DFT results

transition state of the gas-phase protolysis NiCp2 + N2H4 → Ni(NH2NH)Cp + CpH, on the singlet surface by ωB97X-D3(BJ) -> forming H–C bond length 1.27 Å, Mayer bond order of the forming H-C bond 0.61
α-As2Se3, tantalum atom occupying an arsenic lattice site, site 4e (3 × Se, mean bond length 2.42 Å) by r2SCAN+rVV10 (remark: this charge state isn't settled) -> nearest-neighbour Ta–Se distance, charge state -2 2.51 Å, Ta off-site displacement, q = -2 0.87 Å
α-quartz SiO2(10-10) with 7.6 vicinal silanols per nm², etch step (*O)3Si(OH) + HF(g) → (*O)3SiF + H2O(g) (HF replacing OH), simulation cell of 1.31 nm² by HSE06-D3(BJ)//r2SCAN+rVV10 -> computed gap between the highest occupied and lowest unoccupied levels of the thin slab before reaction, including surface states 7.54 eV, highest occupied level of the slab relative to the vacuum level before reaction -9.41 eV, position of the slab's lowest empty level prior to reaction, with the vacuum level set to zero -1.87 eV, computed thin-slab band gap including surface states after the reaction step and removal of any gaseous product 7.42 eV, highest occupied orbital energy ε_HOMO of the slab relative to E_vac (post-step, any volatile product removed) -9.28 eV, position of the slab's lowest empty electronic level after the step and loss of any gaseous product (vacuum level set to zero) -1.86 eV
β-Si3N4, arsenic atom occupying a nitrogen lattice site, orientation-averaged, defect conc. 1E20/cm3, N site (Wyckoff 6h), net charge +2, interstitial-like As next to the vacated site, excl. carrier scattering of phonons by r2SCAN + T-matrix and Boltzmann transport (remark: this method missed its lab check on dopants that give free carriers; this method makes the pure crystal's conductivity far too high) -> LTC at 300 K with the defect modelled solely by its mass difference ΔM 99.6 W m⁻¹ K⁻¹